Calculated properties

F$_{6}$IrNa$_{2}$ [P4$_{2}$/mnm, No. 136] by r²SCAN -> energy above the hull (EAH) 0.0 meV atom⁻¹, cohesive energy 3.97 eV per atom, density 4.67 g/cm³, formation energy per atom including spin-orbit coupling -2.380 eV per atom, cohesive energy per atom with spin-orbit coupling (SOC) 3.91 eV per atom